Computed values

Calculations on BiCrS2 (space group P2/c, no. 13) with r²SCAN yield a density of states at the Fermi level of 0.12 per eV per atom and a bare electronic specific heat coefficient γ of 1.12 mJ/(mol K²).